First-principles data

β-silicon carbide, point defect Ru_C, charge q = 0, n_def = 1×10²⁰ cm⁻³; r²SCAN + T-matrix and Boltzmann transport (remark: this method missed its lab check; may not be converged in the phonon mesh); reduction of the lattice thermal conductivity at 300 K 61 %; added thermal resistivity at 300 K 3.1 m K/kW